First-principles data

* amorphous SiO2 with 4.1 OH per nm², reaction O-H* + SiH3(NSi2H6) → O-SiH3* + disilazane (first ligand exchange), 1.45 nm² cell: rev-vdW-DF2//r²SCAN+rVV10 (remark: r2SCAN+rVV10 missed its lab check on barriers; one patch of a glass that a learned potential made) activation energy from the adsorbed state 0.50 eV, TS energy vs. separated reactants -0.15 eV, ΔE‡_rev (adsorbed products) 0.80 eV, overall reaction barrier, maximum energy rise from any state to a subsequent state, including product desorption 0.50 eV
* InGaZnO$_{4}$ (amorphous), In atom (bonded to 6 O; 2.94 Å from the defect) at an O vacancy holding two H (charge 0; as two H on metals; the missing O was bonded to 3 In and 1 Zn; nearest metals Zn at 1.9 Å, In at 2.2 Å, In at 2.2 Å, In at 2.3 Å and Zn at 3.0 Å): LAK on r²SCAN geometries (remark: such values missed their lab check, which had only other elements; a learned potential made the glass) quadrupole coupling constant C_Q of ¹¹⁵In -285 MHz